bare α-Al2O3(1-102), intact adsorbed SiMe3Cl, coverage 0.82 per nm² | r2SCAN on r2SCAN+rVV10 geometries (remark: at best metastable, as a reacted form is lower) | shift of the vacuum level by the adsorbate (relative to the adsorbate-free surface): -0.74 eV
hydroxylated monoclinic HfO$_2$ (001) facet with 7.6 μ-OH groups per nm², intact adsorbed BCl3, adsorbed at an areal density of 0.95/nm² | r2SCAN on r2SCAN+rVV10 geometries | shift of the vacuum level by the adsorbate (relative to the adsorbate-free surface): 0.65 eV